Calculations on HfSSe/WSTe bilayer with r²SCAN+rVV10 with HSE06 band edges (remark: unreliable, as it has next to no gap) yield an electron barrier from the lower sheet into the upper of -1.488 eV.
With r²SCAN+rVV10 with HSE06 band edges, we obtain for WTe2/Mo0.25W0.75Te2 bilayer an electron barrier from the lower sheet into the upper of -0.009 eV.
With r²SCAN+rVV10 with HSE06 band edges, we obtain for PtTe2/PdSe2 bilayer an electron barrier from the lower sheet into the upper of -0.283 eV.
With r²SCAN+rVV10 with HSE06 band edges, we obtain for HfS2/SbI3 bilayer an electron barrier from the lower sheet into the upper of -0.823 eV.
Calculations on MoTe2/Sb2Te3 bilayer with r²SCAN+rVV10 with HSE06 band edges yield an electron barrier from the lower sheet into the upper of 0.726 eV.
With r²SCAN+rVV10 with HSE06 band edges, we obtain for WSi2N4/GeSe bilayer an electron barrier from the lower sheet into the upper of 0.156 eV.
With r²SCAN+rVV10 with HSE06 band edges, we obtain for BiOBr/GeS bilayer an electron barrier from the lower sheet into the upper of -1.754 eV.
Calculations on MoTeSe on PtTeS with r²SCAN+rVV10 with HSE06 band edges yield an electron barrier from the lower sheet into the upper of 0.927 eV.
With r²SCAN+rVV10 with HSE06 band edges, we obtain for HgI2 on ZrS3 an electron barrier from the lower sheet into the upper of 0.692 eV.
With r²SCAN+rVV10 with HSE06 band edges, we obtain for WSeTe/PdSe2 bilayer an electron barrier from the lower sheet into the upper of 0.418 eV.
With r²SCAN+rVV10 with HSE06 band edges, we obtain for WSi2N4 on MoSeS an electron barrier from the lower sheet into the upper of 1.407 eV.
Calculations on ZrSSe on PtSe2 with r²SCAN+rVV10 with HSE06 band edges yield an electron barrier from the lower sheet into the upper of -0.781 eV.